## La5ScO9 in Cm
PET-MAD-S 1.6 (machine-learned potential) results
remark: doubtful: the cell and its end members may not have kept one structure
excess enthalpy over a mechanical mixture of C2/m Sc2O3 and C2/m La2O3: 34.74 meV atom⁻¹